Na2S4O6·2H2O (#5), CB electrons by HSE06+SOC → (PF/τ)_max (300 K) 22 ×10¹⁰ W/(m K² s), (PF/τ)_max (600 K) 28 ×10¹⁰ W/(m K² s), (PF/τ)_max (900 K) 31 ×10¹⁰ W/(m K² s)
Sr4O(SeO3)Se2 (Pm) by r²SCAN (remark: signs depend on the cell's orientation) → piezoelectric matrix element e11 (stress-charge form) -0.36 C/m2, piezoelectric matrix element e12 (stress-charge form) 0.02 C/m2, piezoelectric matrix element e13 (stress-charge form) -0.04 C/m2, piezoelectric matrix element e15 (stress-charge form) 0.04 C/m2, piezoelectric matrix element e24 (stress-charge form) -0.17 C/m2, piezoelectric matrix element e26 (stress-charge form) 0.01 C/m2
K2NaTlF6 (Fm-3m) by r²SCAN → ΔEf -2.65 eV atom⁻¹
La2PdO2 (#139) by r²SCAN → frequency of the highest polar LO mode 540 cm^-1